{"compound": "AuInZr", "space_group": "P6_3/mmc", "method": "DFT-PBEsol", "bulk modulus [GPa]": 125}